InGaZnO4 quenched into the amorphous state at 270 K ps⁻¹, Ga atom (bonded to 4 O; 3.62 Å from the defect) at an O vacancy holding one H (charge -1; as H on metal; the missing O was bonded to 2 In, 1 Ga and 1 Zn; nearest metals In at 1.9 Å, Ga at 1.9 Å, Zn at 2.0 Å, In at 2.7 Å and Ga at 3.6 Å)
functional: HSE06 on r2SCAN geometries
remark: such values missed their lab check; a learned potential made the glass; it may ionize in a larger cell; metals trap two of the electrons, and in HSE06 such forms are almost never as stable as charge +1
⁷¹Ga C_Q: 25.0 MHz